Computed values

the reaction H2O* + F* → HF* + OH* on W(110)
functional: harmonic transition-state theory on rev-vdW-DF2
remark: this method missed its lab check on barriers
log10 of the backward rate constant in s⁻¹ (300 °C, per site at unit coverages): 10.9

gas-phase dissociation AlMe2I → AlMe2 + I
functional: ωB97M-V//ωB97X-D3(BJ)
remark: not checked against measurements
bond dissociation energy at 0 K: 3.78 eV

S impurity at the bcc-Mo Σ19(116)[1-10] STGB, one solute atom per 0.61 nm²
functional: DFT-r2SCAN
remark: this method missed its lab check
segregation energy from a substitutional site in bulk Mo (negative if bound) (most stable site): -3.31 eV

gas-phase reaction In(guan) → In + guan, guan: N,N'-diisopropyl-2-dimethylamidoguanidinato
functional: ωB97M(2)//PBE0-D3(BJ)
remark: not checked against measurements; spin-orbit coupling is treated only roughly
bond dissociation enthalpy at 298 K: 324.9 kJ/mol

Ge dangling bond (backed by two Ge and one O) with added OH near the interface of HfO2 on Ge(001), 0.3 Å into the Ge from interface 2, the lower (001) face of Ge against HfO2
functional: DFT-HSE06
remark: one site in one model; shallow levels aren't counted; a lower structure may be missing; the passivant also bonds to other atoms; includes a wider rearrangement of the stack
stable charge across the gap of Ge: 0.00 e

Ru (P63/mmc), step along [0001] on the (10-10) surface, unreconstructed, terrace ending in a close pair of planes, one layer high, from the vicinal (3-1-20) surface with terraces 6.7 Å wide, lowest-energy edge termination in PBEsol, whose least coordinated atom is Ru with 7 neighbours
functional: r2SCAN+rVV10 on rescaled PBEsol geometries
remark: run without spin, though a magnetic state lies lower; such dipoles came out smaller than the few measured ones
step dipole moment per period (positive if it lowers the work function): 0.244 D

bond scission of adsorbed HCOOH that gives COOH* and H* on iridium (211)
functional: optB88-vdW//rev-vdW-DF2
remark: not checked against measurements
reaction energy (each species adsorbed separately): -0.94 eV

HfF4 surface with (100) orientation, reaction HfH* + F* + SiH4(g) → HfH2* + SiH3F(g) at a top Hf atom (originally bonded to 6 F), 1.52 nm² cell
functional: RPBE//r2SCAN+rVV10
remark: not checked against measurements
reaction energy of the ligand's uptake: 0.90 eV